{"compound": "Ru₂RhAl₃", "space_group": "Cmmm", "method": "r2SCAN", "C44 [GPa]": 133, "C55 [GPa]": 132, "C66 [GPa]": 111}
{"compound": "TbMnSi", "space_group": "Pnma", "method": "r2SCAN", "C11 [GPa]": 172, "C12 [GPa]": 48.7, "C13 [GPa]": 49.0, "C22 [GPa]": 169, "C23 [GPa]": 62.8, "C33 [GPa]": 111}
{"compound": "Na₇Al₃O₈", "space_group": "P-1", "method": "r2SCAN", "C44 [GPa]": 44.8, "C55 [GPa]": 31.6, "C66 [GPa]": 44.6, "C14 [GPa]": -3.5, "C15 [GPa]": -4.6, "C16 [GPa]": 7.8}
{"compound": "Ca₂NiIr₃", "space_group": "R-3m", "method": "r2SCAN", "C11 [GPa]": 278, "C12 [GPa]": 154, "C13 [GPa]": 88.7, "C33 [GPa]": 244, "C44 [GPa]": 62.8, "C14 [GPa]": 8.3}
{"compound": "BiInS₂", "space_group": "R-3m", "method": "r2SCAN+rVV10", "C11 [GPa]": 96.6, "C12 [GPa]": 42.5, "C13 [GPa]": 33.6, "C33 [GPa]": 224, "C44 [GPa]": 5.3, "C14 [GPa]": 2.3}
{"compound": "BaAu3Sn4", "space_group": "P4/mmm", "method": "r2SCAN", "C11 [GPa]": 84.3, "C12 [GPa]": 63.5, "C13 [GPa]": 59.8, "C33 [GPa]": 88.0, "C44 [GPa]": 27.1, "C66 [GPa]": 22.4}
{"compound": "MnTi₃S₆", "space_group": "R-3", "method": "r2SCAN", "C15 [GPa]": -3.9}
{"compound": "SrCa₃Mg₄", "space_group": "P4/mmm", "method": "r2SCAN", "C11 [GPa]": 54.4, "C12 [GPa]": 0.2, "C13 [GPa]": 19.8, "C33 [GPa]": 34.6, "C44 [GPa]": 25.2, "C66 [GPa]": 5.4}
{"compound": "Ti4MoCo", "space_group": "Cmmm", "method": "r2SCAN", "C11 [GPa]": 223, "C12 [GPa]": 94.1, "C13 [GPa]": 112, "C22 [GPa]": 185, "C23 [GPa]": 91.4, "C33 [GPa]": 225}
{"compound": "MgAl(HPO₄)(PO₄)·2H₂O", "space_group": "P2₁", "method": "r2SCAN", "C44 [GPa]": 36.7, "C55 [GPa]": 31.3, "C66 [GPa]": 33.2, "C15 [GPa]": -9.2, "C25 [GPa]": -2.4, "C35 [GPa]": -12.0}
{"compound": "Hf₃TaGa₂", "space_group": "Fmm2", "method": "r2SCAN", "C11 [GPa]": 266, "C12 [GPa]": 96.8, "C13 [GPa]": 86.7, "C22 [GPa]": 250, "C23 [GPa]": 78.2, "C33 [GPa]": 252}
{"compound": "La₂AgSe", "space_group": "Cmcm", "method": "r2SCAN+rVV10", "C44 [GPa]": 21.7, "C55 [GPa]": 52.9, "C66 [GPa]": 10.8}
{"compound": "K7Nb(SO4)6", "space_group": "R-3", "method": "r2SCAN", "C11 [GPa]": 48.1, "C12 [GPa]": 17.6, "C13 [GPa]": 19.1, "C33 [GPa]": 36.0, "C44 [GPa]": 19.8, "C14 [GPa]": -2.6}
{"compound": "Ba3BiTe", "space_group": "P21/m", "method": "r2SCAN+rVV10", "C11 [GPa]": 35.6, "C12 [GPa]": 21.4, "C13 [GPa]": 10.1, "C22 [GPa]": 48.3, "C23 [GPa]": 9.6, "C33 [GPa]": 37.5}
{"compound": "IrZnGe₂", "space_group": "Cmcm", "method": "r2SCAN", "C11 [GPa]": 178, "C12 [GPa]": 115, "C13 [GPa]": 106, "C22 [GPa]": 276, "C23 [GPa]": 79.0, "C33 [GPa]": 243}
{"compound": "CaMn(BO₃)₂", "space_group": "R-3", "method": "r2SCAN+U", "C11 [GPa]": 320, "C12 [GPa]": 88.7, "C13 [GPa]": 83.1, "C33 [GPa]": 155, "C44 [GPa]": 52.1, "C14 [GPa]": 22.9}
{"compound": "CuSeO₄·5H₂O", "space_group": "P-1", "method": "r2SCAN+rVV10", "C45 [GPa]": -0.4, "C46 [GPa]": -3.9, "C56 [GPa]": 1.6}
{"compound": "Gd₃AlCrS₇", "space_group": "P1", "method": "r2SCAN", "C44 [GPa]": 38.0, "C55 [GPa]": 35.5, "C66 [GPa]": 35.7, "C14 [GPa]": -0.6, "C15 [GPa]": 4.6, "C16 [GPa]": 2.9}
{"compound": "La3Co4Sn13", "space_group": "Pm-3n", "method": "r2SCAN", "C11 [GPa]": 153, "C12 [GPa]": 51.4, "C44 [GPa]": 47.0}
{"compound": "Cu₃In₂GaSe₆", "space_group": "C2", "method": "r2SCAN", "C11 [GPa]": 104, "C12 [GPa]": 53.4, "C13 [GPa]": 32.6, "C22 [GPa]": 85.3, "C23 [GPa]": 53.7, "C33 [GPa]": 105}
{"compound": "Ca₄Ti₄O₁₁", "space_group": "P1", "method": "r2SCAN+U", "C45 [GPa]": 9.4, "C46 [GPa]": -3.9, "C56 [GPa]": 0.9}
{"compound": "Ba₂GaGeN", "space_group": "P2₁/m", "method": "r2SCAN+rVV10", "C44 [GPa]": 28.8, "C55 [GPa]": 25.4, "C66 [GPa]": 18.8, "C15 [GPa]": 1.5, "C25 [GPa]": 0.7, "C35 [GPa]": 9.3}
{"compound": "C20H30MnN16O4S2", "space_group": "P-1", "method": "r2SCAN+rVV10", "C45 [GPa]": 1.5, "C46 [GPa]": -0.2, "C56 [GPa]": -0.1}
{"compound": "MgMnCo₂C", "space_group": "P4/mmm", "method": "r2SCAN", "C11 [GPa]": 264, "C12 [GPa]": 95.1, "C13 [GPa]": 39.1, "C33 [GPa]": 302, "C44 [GPa]": 72.3, "C66 [GPa]": 92.2}
{"compound": "Ca₂MgGaN", "space_group": "P4/mmm", "method": "r2SCAN", "C11 [GPa]": 110, "C12 [GPa]": 25.5, "C13 [GPa]": 37.3, "C33 [GPa]": 130, "C44 [GPa]": 55.0, "C66 [GPa]": 29.7}
{"compound": "Fe2OF2", "space_group": "C2/c", "method": "r2SCAN+U", "C46 [GPa]": 0.0}
{"compound": "Sr₅MgIn₄", "space_group": "P4/mmm", "method": "r2SCAN", "C11 [GPa]": 40.5, "C12 [GPa]": 22.2, "C13 [GPa]": 23.0, "C33 [GPa]": 38.4, "C44 [GPa]": 29.9, "C66 [GPa]": 28.5}
{"compound": "PuSi", "space_group": "Pnma", "method": "r2SCAN", "C11 [GPa]": 124, "C12 [GPa]": 52.6, "C13 [GPa]": 47.1, "C22 [GPa]": 156, "C23 [GPa]": 39.9, "C33 [GPa]": 150}
{"compound": "NiRuF₆", "space_group": "R-3", "method": "r2SCAN+U", "C11 [GPa]": 70.8, "C12 [GPa]": 5.4, "C13 [GPa]": 37.0, "C33 [GPa]": 103, "C44 [GPa]": 49.4, "C14 [GPa]": -21.6}
{"compound": "HfNi4Zn", "space_group": "F-43m", "method": "r2SCAN", "C11 [GPa]": 281, "C12 [GPa]": 151, "C44 [GPa]": 94.9}
{"compound": "Sr₂AgGeSi₂", "space_group": "Fmmm", "method": "r2SCAN", "C44 [GPa]": 34.0, "C55 [GPa]": 56.6, "C66 [GPa]": 32.8}
{"compound": "MgHfRhZn", "space_group": "F-43m", "method": "r2SCAN", "C11 [GPa]": 170, "C12 [GPa]": 110, "C44 [GPa]": 69.9}